First-principles data

Cs₅OsO₆ [C2/m, No. 12]; DFT-r2SCAN; valence-band separation Ev1 − Ev2 within the VBM spin channel 1.60 eV
Ti3V2O9 [C2/c]; r2SCAN+U; valence-band separation Ev1 − Ev2 within the VBM spin channel 0.03 eV
Sr₃Fe₂MoO₉ [P-3m1, No. 164]; r2SCAN+U; valence-band separation Ev1 − Ev2 within the VBM spin channel 0.00 eV
TiNbO4 [Cm]; r2SCAN+U; valence-band separation Ev1 − Ev2 within the VBM spin channel 0.11 eV
ZnNiF₄ [P-1, No. 2]; r2SCAN+U; valence-band separation Ev1 − Ev2 within the VBM spin channel 0.01 eV
CoSb2S2O4F12 [P-1]; r2SCAN+U+rVV10; valence-band separation Ev1 − Ev2 within the VBM spin channel 0.07 eV; energy separation between the spin-up and spin-down valence-band maxima 0.07 eV
CsK₂IrO₄ [I4/mmm, No. 139]; DFT-r2SCAN; valence-band separation Ev1 − Ev2 within the VBM spin channel 0.00 eV
LiAlCr₄S₈ [F-43m, No. 216]; DFT-r2SCAN; valence-band separation Ev1 − Ev2 within the VBM spin channel 0.00 eV